First-principles data

formula & system & functional & remark & result \\
\hline
freestanding (110)-oriented tetragonal HfO$_2$ (P42/nmc) thin film with a thickness of 8 cation layers & indexed on a 3.6 × 3.6 × 5.2 Å cell, bare & HSE06 on r2SCAN+rVV10 geometries & not checked against measurements; it may have no barrier to the lower form; only metastable; the k-mesh can miss a band edge & bulk-referenced electron affinity (average of the two surfaces) 2.70 eV \\
free-standing (011) slab of polar orthorhombic (Pca21) Hf$_{0.5}$Zr$_{0.5}$O$_2$ with 12 cation layers & polar axis c, Hf and Zr in alternate planes, with 1 × (OH⁻ added on the positive face and H⁺ added on the negative face) per 37 Å² cell & r2SCAN+rVV10 & not checked against measurements; sensitive to the arrangement of H; the k-mesh can miss a band edge & bulk-referenced electron affinity (positive polarization face) 2.88 eV; electron affinity from the bulk CBM at the negative polar surface 1.49 eV \\
freestanding (100)-oriented tetragonal ZrO$_2$ (P42/nmc) thin film with a thickness of 8 cation layers & indexed on a 3.6 × 3.6 × 5.2 Å cell, with 3 × (O replaced by NH) on each face per 37 Å² cell & r2SCAN+rVV10 & not checked against measurements; it may have no barrier to the lower form; sensitive to the arrangement of H; only metastable; the k-mesh can miss a band edge & electron affinity χ referenced to the bulk CBM on the side with the higher vacuum level 1.12 eV; bulk-based EA of the surface with the lower E$_{vac}$ 1.03 eV \\